Simulation summary

interstitial H in a-InGaZnO4 at a reduced density of 5.24 g/cm³, 168-atom model no. 2 by HSE06 (relaxed in HSE06) + transition-state theory with r2SCAN prefactors (remark: a learned potential made the glass; the activation energy is too high, to judge by measurements) => log₁₀(D / cm² s⁻¹) at 100 °C for E_F = E_CBM, including trapping at q = -1 -16.0, log₁₀(D / cm² s⁻¹) at 200 °C for E_F = E_CBM, including trapping at q = -1 -13.2, log₁₀(D / cm² s⁻¹) at 300 °C for E_F = E_CBM, including trapping at q = -1 -11.3, log₁₀(D / cm² s⁻¹) at 400 °C for E_F = E_CBM, including trapping at q = -1 -10.0
oxygen vacancy in amorphous In–Ga–Zn–O (In:Ga:Zn = 1:1:2), 162-atom model no. 7 by DD-PBE0 + transition-state theory with r2SCAN prefactors (remark: a learned potential made the glass; not checked against measurements; corrected for the glass's own relaxation) => log10(D [cm²/s]) (q = +2, T = 100 °C) -21.2, log10(D [cm²/s]) (q = +2, T = 200 °C) -16.8, log10(D [cm²/s]) (q = +2, T = 300 °C) -14.1, log10(D [cm²/s]) (q = +2, T = 400 °C) -12.3
a-In-Ga-Zn-O (In:Ga:Zn = 1:4:1) containing an H_i defect, average over samples by DD-PBE0 + transition-state theory with r2SCAN prefactors (remark: a learned potential made the glass; the activation energy is too high, to judge by measurements) => log₁₀(D / cm² s⁻¹) at 100 °C for E_F = E_CBM, including trapping at q = -1 -25.8, log₁₀(D / cm² s⁻¹) at 200 °C for E_F = E_CBM, including trapping at q = -1 -20.5, log₁₀(D / cm² s⁻¹) at 300 °C for E_F = E_CBM, including trapping at q = -1 -17.1, log₁₀(D / cm² s⁻¹) at 400 °C for E_F = E_CBM, including trapping at q = -1 -14.6